Computed values

When the (Zr_Al–Sc_Al) defect complex in AlN (charge 0, spin 1/2, about C1 symmetry, nucleus: N with 3 Al at 1.86 to 1.89 Å and 1 Zr at 2.12 Å, 2.12 Å from the atom with the most spin) is calculated with HSE06, the isotropic ¹⁴N hyperfine coupling a is 10.2 MHz, the axial ¹⁴N hyperfine coupling b (A∥ = a + 2b) is 1.71 MHz, the quadrupole coupling eQVzz/h of ¹⁴N is -0.95 MHz, the field-gradient asymmetry η is 0.19, the net spin on the atom (in its Voronoi cell) is 0.035 electrons and the net s spin on the atom (in its PAW sphere) is 0.003 electrons.